Calculated properties

gaseous TaCl5, 10 Pa in a N2 background of 100 Pa | unimolecular rate theory on CCSD(T)//PBE0-D3(BJ) (remark: the same calculation in ωB97M-V missed its lab check on main-group rates) | log10 of the upper-bound overall first-order rate of one-step unimolecular decomposition in s⁻¹ at 100 °C -30.9 | log10 of the upper-bound overall first-order rate of one-step unimolecular decomposition in s⁻¹ at 200 °C -20.7 | log10 of the upper-bound overall first-order rate of one-step unimolecular decomposition in s⁻¹ at 300 °C -14.1 | log10 of the upper-bound overall first-order rate of one-step unimolecular decomposition in s⁻¹ at 400 °C -9.5 | temperature at which the upper bound on the total single-step unimolecular decomposition rate constant reaches 0.01 s⁻¹ 705 °C